With DFT-r2SCAN, we obtain for IrSi<sub>2</sub>V<sub>5</sub> (space group #115) a mean atomic volume of 12.8 Å³ per atom.

Calculations on Li3Pt2H12 (space group P-4m2) with DFT-r2SCAN yield a Fermi-level DOS projected onto H s states of 0.081 per eV per atom of any kind.

With r2SCAN+rVV10, we obtain for LiYSiSe4 (space group P21) a mass density of 4.26 g/cm³, an energy above the lowest-energy combination of other phases of 23 meV per atom and a cohesive energy of the solid of 4.40 eV atom⁻¹.

With r2SCAN+U, we obtain for F<sub>6</sub>MoNaNi (space group #146) a theoretical band gap of 3.86 eV.